DFT results

Li2Pt3 (R-3m); DFT (r2SCAN); ρ_calc 14.19 g/cm^3; E_coh 4.55 eV per atom; Fermi-level density of states 0.328 per eV per atom
ICl (#14); strained cells' stresses (r2SCAN+rVV10); longitudinal (P-wave) modulus fed into AMSET 19 GPa
Sn6Ba3As4S15 (#160); r2SCAN+rVV10 (remark: without LO-TO splitting); highest optical phonon frequency at Γ 365 cm-1
lutetium cobalt boride (LuCo3B2) (#191); DFT (PBEsol); net magnetic moment μ 0.00 μB/atom